formula  space group  system  method  calculated band gap [eV]
Ir₃Au  R3̄m  -  HSE03  0.0
pentalithium aluminate (Li₅AlO₄)  P2/m  -  DFT-r2SCAN  6.1
NaLi2MoF6  R-3  +1.5% uniaxial strain along [0001]  DFT (LDA)  1.6
CaMg₂H₆  P4/mmm  -  PBE0  4.2